First-principles data

compound	space group	case	theory	substitution energy [eV]
CuCd6InO8	P-42m	Cd-site Zn (site 3 of 3), 1 in 12	HSE06	-1.0
tetragonal SrTiO3	I4/mcm	N substituting for O (6-fold site), 1 in 24	r²SCAN	5.6
Ga3Al3AsSb5	Pm	Ga-site Zn (site 1 of 3), 1 in 6	r²SCAN	0.5
WMo3P6As2	Cm	P-site Ge (site 2 of 6), 1 in 18	r²SCAN	1.1
Sr3Ta2O7	I4/mmm	V substituting for Ta, 1 in 4	PBEsol	-0.6
TaCoAl5	P4/mmm	Co-site Cu, 1 in 4	r²SCAN	1.2
TiV5W2	I4/mmm	Ti-site Hf, 1 in 4	PBEsol	0.6
CrPd2Au	P4/mmm	W substituting for Cr, 1 in 8	r²SCAN	0.6